Computed values

DFT-r2SCAN predicts that LaGe3 (Cmcm) has a bulk elastic modulus of 71 GPa.